Simulation summary

Calculations on ordered PbS0.2Se0.8 in No. 12 with hybrid DFT (HSE06) (remark: doubtful) yield a CBM effective mass of 0.15 mₑ.

With SG4, we obtain for TlAl3P4 in No. 156 a CBM effective mass of 0.37 mₑ.

With DFT (r2SCAN), we obtain for ordered AlSb0.25As0.75 in No. 215 a CBM effective mass of 0.20 mₑ.

With DFT (r2SCAN), we obtain for ordered Cd0.6Hg0.4Te in No. 160 (remark: doubtful: the gap is so narrow that the bands may be inverted) a CBM effective mass of 0.03 mₑ.